Simulation summary

| crystal | symmetry | theory | remark | result |
|---|---|---|---|---|
| SrAgO2 | P4/mmm | r2SCAN | - | energy width ΔE of the transparent range above the lowest plasmon resonance 0.00 eV; hyperbolic bandwidth 1.74 eV; C* value in CIELAB colour space 35; CIELAB lightness 58; CIE a* 27; b* 22 |
| rubidium zinc vanadium oxide (RbZnVO$_4$) | P2$_1$/c, no. 14 | r2SCAN | - | magnetization M 0.0 μB per atom |
| PbSn$_2$SeS$_2$ | I4/mmm, no. 139 | r²SCAN with spin-orbit coupling | - | E$_{inv}$ (r2SCAN, negative for inverted bands) -0.37 eV |
| potassium lithium sulfide (KLiS) | P4/nmm, no. 129 | perturbation theory (r²SCAN) | - | ion-clamped dielectric constant passed to AMSET 3.4 |
| NdB$_2$N$_2$Br$_3$ | Pma2, no. 28 | r²SCAN+rVV10 | 4f levels left out | computed band-gap energy 2.2 eV |
| LiNiSb | R-3m | r2SCAN | - | enthalpy of formation -0.3 eV/atom |
| LaP$_3$O$_9$ | P2$_1$/c, no. 14 | r2SCAN | - | static dielectric constant 8 |
| potassium cadmium arsenide (KCd$_2$As$_2$) | I4/mmm, no. 139 | r2SCAN | - | enthalpy of formation -0.3 eV/atom |
| SbOBr | P2$_1$/m, no. 11 | r2SCAN | - | density 4.58 g cm⁻³; energy above the convex hull of competing phases 19 meV per atom; cohesive energy 3.34 eV/atom |
| intermetallic Th$_2$Pb | I4/mcm, no. 140 | isotropic Eliashberg theory in PBEsol | - | superconducting transition temperature from isotropic Eliashberg theory 0.0 K |
| AlReO4 | P2/c | r2SCAN | - | enthalpy of formation -2.3 eV/atom |
| K$_2$PoF$_6$ | P$\bar{3}$1m, no. 162 | r2SCAN | - | density 3.81 g cm⁻³; energy above the convex hull of competing phases 56 meV per atom; cohesive energy 3.71 eV/atom |